DFT results

clean Ru(0001) compared with amorphous HfO₂ with an OH density of 6.7 nm⁻², initial uptake of MoO2Cl2 after the inhibitor 3-hexyne (100 Pa; a full layer wherever it stays), p_precursor = 10 Pa
functional: transition-state theory on optB88-vdW//r²SCAN+rVV10 (no better than guessing on published processes)
remark: r2SCAN+rVV10 missed its lab check on sticking probabilities; first steps on ideal surfaces, not a film's selectivity; one patch of a glass that a learned potential made; the limits are for a further step that takes 1 s or no time; this approach missed its lab check on selectivity; uptake on Ru(0001) is rough
log10 uptake-rate ratio, Ru(0001) over HfO₂, at 250 °C (lower bound): -13.3
log10 uptake-rate ratio, Ru(0001) over HfO₂, at 400 °C (lower bound): -14.3
log10 uptake-rate ratio, Ru(0001) over HfO₂, at 550 °C (lower bound): -14.8
upper limit of log10 of the uptake rate on Ru(0001) over that on HfO₂ at 250 °C: -7.3
upper limit of log10 of the uptake rate on Ru(0001) over that on HfO₂ at 400 °C: -6.5
upper limit of log10 of the uptake rate on Ru(0001) over that on HfO₂ at 550 °C: -6.0